{"compound": "WMoN2", "space_group": "P63/mmc", "method": "GGA-PBE", "density of states within about 0.2 eV of the Fermi level [states/eV per atom]": 0.359, "shear modulus (Hill average) [GPa]": 204.1, "Young's modulus (Hill average) [GPa]": 516.7, "elastic constant C11 [GPa]": 608.0, "elastic constant C12 [GPa]": 238.4, "elastic constant C13 [GPa]": 218.6}
{"compound": "L12 MnPt₃", "method": "GGA-PBE", "remark": "without LO-TO splitting", "top optical phonon [cm-1]": 198}
{"compound": "titanium oxide (TiO₂)", "space_group": "Pnma, no. 62", "method": "GGA-PBEsol", "remark": "doubtful", "hole mass (harmonic mean over directions) [m_e]": 2.977, "measured": "TiO2 (anatase, I41/amd): hole mass = 0.8 m_e"}
{"compound": "LiPSe2", "space_group": "Cc", "method": "GGA-PBEsol", "density [g/cm³]": 4.042, "mean distance to the nearest neighbour [Å]": 2.377, "lattice constant a [Å]": 12.00, "lattice constant b [Å]": 5.401, "lattice constant c [Å]": 5.399, "β of the conventional cell [°]": 113.1}
{"compound": "SnSi4C5", "space_group": "P3m1", "method": "GGA-PBE", "bulk modulus [GPa]": 188}
{"compound": "Al₂NP", "space_group": "P3m1, no. 156", "method": "GGA-PBE", "shear modulus (Hill average) [GPa]": 56.18, "Young's modulus (Hill average) [GPa]": 144.2, "elastic constant C11 [GPa]": 177.9, "elastic constant C12 [GPa]": 77.59, "elastic constant C13 [GPa]": 62.06, "elastic constant C33 [GPa]": 247.1}
{"compound": "Hf₃S₅Se₃Ti", "space_group": "P3m1, no. 156", "method": "HSEsol", "calculated smallest direct gap [eV]": 0.968}
{"compound": "BiSbSe₃", "space_group": "Immm, no. 71", "method": "GGA-PBEsol", "energy of formation [eV/atom]": -0.11}
{"compound": "ordered Ge₀.₅Sn₀.₅Se₂", "system": "two-dimensional structure, +1.6% biaxial strain in its plane", "method": "DFT-LDA", "remark": "without LO-TO splitting", "top optical phonon [cm-1]": 280}
{"compound": "SnZn3Se3Te", "space_group": "Pm", "method": "rVV10", "density [g/cm³]": 5.107, "mean distance to the nearest neighbour [Å]": 2.556, "lattice constant a [Å]": 6.256, "lattice constant b [Å]": 4.228, "lattice constant c [Å]": 8.429, "β of the conventional cell [°]": 97.81}
{"compound": "Ti-Mo-Co compound TiMoCo₄", "space_group": "F4̄3m, no. 216", "method": "GGA-PBEsol", "energy of formation [eV/atom]": -0.14}
{"compound": "C₄Mo₂SiTi", "space_group": "P3m1, no. 156", "system": "P3m1 order with 40% unlike pairs", "method": "SevenNet-l3i5 (machine-learned potential)", "energy relative to the P3m1 order with 20% unlike pairs [meV/atom]": 7.484}
{"compound": "lead molybdenum tungsten oxide (Pb₂MoWO₈)", "space_group": "I4̄, no. 82", "system": "-1% uniaxial strain along [110]", "method": "GGA-PBEsol", "remark": "doubtful", "mean electron mass [m_e]": 1.10}
{"compound": "marcasite-type FeSe₂", "space_group": "Pnnm, no. 58", "system": "-1.5% uniaxial strain along [001]", "method": "GW (G₀W₀@PBE)", "remark": "doubtful", "calculated smallest direct gap [eV]": 0.770}
{"compound": "δ-MoN", "space_group": "P6₃mc, no. 186", "system": "+0.75% biaxial strain in the (0001) plane", "method": "SevenNet-l3i5 (machine-learned potential)", "energy relative to the unstrained cell [meV/atom]": 1.472, "mean in-plane stress, positive in tension [GPa]": 3.029}
{"compound": "HfO₄Si", "space_group": "Cmmm, no. 65", "system": "on the lattice of TiSiO4", "method": "r2SCAN meta-GGA", "calculated smallest direct gap [eV]": 2.039}
{"compound": "ordered Si₀.₂₅Ge₀.₇₅", "space_group": "P4̄m2, no. 115", "system": "-3% biaxial strain in the (001) plane", "method": "HSE06 hybrid DFT", "remark": "doubtful: it includes the strain energy of another functional's geometry", "energy relative to the unstrained cell [meV/atom]": 28.51}
{"compound": "AlGaInLuO₆", "space_group": "Cm, no. 8", "system": "+1.2% uniaxial strain along [010]", "method": "PET-OMAD-S (machine-learned potential)", "energy relative to the unstrained cell [meV/atom]": 0.740, "uniaxial stress, positive in tension [GPa]": 1.706}
{"compound": "BiLiOS", "space_group": "P4/nmm, no. 129", "method": "PBE+D3(BJ)", "bulk modulus [GPa]": 74}
{"compound": "titanium niobium oxide (TiNbO₄)", "space_group": "I4̄m2, no. 119", "system": "+1.12% shear strain between [100] and [001]", "method": "SCAN", "density of states within about 0.2 eV of the Fermi level [states/eV per atom]": 0.443, "spin polarisation near the Fermi level [%]": 73.52, "largest spin moment on one atom [μB]": 0.467}
{"compound": "silver chromium sulfide (AgCrS₂)", "space_group": "R3m, no. 160", "method": "GGA-PBEsol", "energy of formation [eV/atom]": -0.49}
{"compound": "Al₆As₃P₂Sb", "space_group": "Cm, no. 8", "method": "GGA-PBE", "remark": "doubtful: it includes the strain energy of another functional's geometry", "energy of formation [eV/atom]": -0.45}
{"compound": "austenite (Fe)", "method": "GGA-PBE", "remark": "not the ground state", "net moment [μB/atom]": 1.06, "measured": "Fe (fcc, Fm-3m): saturation moment per atom = 2.5 μB (film, metastable fcc, epitaxial, high-spin, lattice constant 3.65 A)"}
{"compound": "BiSbS3", "space_group": "Cm", "method": "PBE+D3(BJ)", "hole mass (harmonic mean over directions) [m_e]": 0.781}